First-principles data

ordered In0.5Ga0.5Sb0.5As0.5(11-20) in R3m, rhombohedral, 10.8 Å film by hybrid DFT (HSE06) -> valence band maximum below the vacuum level 5.1 eV
In2GaSb3 in Imm2, (010) surface, 6.9 Å film by DFT-PBE (remark: doubtful: the gap is so narrow that the bands may be crossed or inverted) -> calculated E_g^dir 0.447 eV
Ga4Te2SeS, sheet by PET-OMAD-S (machine-learned potential) -> formation energy from the elements -0.4 eV atom⁻¹
Pb3Sn2Se4S in Cm, monoclinic by PET-OMat-S (machine-learned potential) -> formation energy from the elements -0.5 eV atom⁻¹
θ-Al2Cu in I4/mcm, (101) surface, 3.8 Å film by PBE+D4 (remark: doubtful: it includes the strain energy of another functional's geometry) -> γ_surf 1.6 J m-2
SnGe3 in P3m1 by DFT-PBEsol -> cell parameter a 4.154 Å, c-axis lattice parameter 6.875 Å, density ρ 5.440 g/cc, average distance from each atom to its closest neighbor 2.514 Å, closest contact distance among atoms other than hydrogen 2.472 Å
ordered CsPbBr1.5Cl1.5 in Fmmm, orthorhombic by PET-OMAD-S+D3(BJ) (machine-learned potential) -> B_0 24 GPa
In5GaSbAs5 in Cm, monoclinic by AM05 -> V/N 29 A^3/atom
ScAlO3 in R3c by DFT (LDA) -> hole effective mass (harmonic mean over directions) 1.097 m_e
WSSe in P-3m1, trigonal, nanosheet, 2 layers by r2SCAN+rVV10 (remark: doubtful) -> electron affinity (EA) 3.4 eV
Zr2CN(11-20) in R-3m, rhombohedral, 9.8 Å film by DFT-PBEsol -> electronic density of states near the Fermi level (within about 0.2 eV) 0.405 states/eV per atom
YScInN3 in I4mm by SevenNet-0 (machine-learned potential) -> second-order elastic constant C44 87.35 GPa, ν (Hill average) 0.272, polycrystalline P-wave velocity 6.796 km/s, v_t (polycrystal) 3.805 km/s, θ_D from the mean sound velocity 532.9 K